Simulation summary

Calculations on Ga4TeS3H4 [P1] with HSE06+D3(BJ) (remark: doubtful: the cell and its end members may not have kept one structure) yield a ΔH_mix relative to GaSH (P1) and GaTeH (P1) of 23.96 meV atom⁻¹.